Calculated properties

At the GGA-PBEsol level, half-Heusler LiZnP (-1% isotropic strain within the (001) plane) shows a lowest optical phonon at the zone centre (negative if imaginary) of 238.4 cm⁻¹, a mean electronic relative permittivity of 9.929 and a long-wavelength refractive index (mean over directions) of 3.151.

At the rSCAN level, a sheet of PtO2 (+1.6% biaxial strain in its plane) shows a lowest optical phonon at the zone centre (negative if imaginary) of 492.1 cm⁻¹.

According to MACE-MPA-0 (machine-learned potential), Ti₃AlN₄ in R3̄m has a lowest optical phonon at the zone centre (negative if imaginary) of 127.8 cm⁻¹.

According to PET-MAD-S 1.6 (machine-learned potential), In4ClBr3 in Cmmm has a lowest optical phonon at the zone centre (negative if imaginary) of -35.58 cm⁻¹.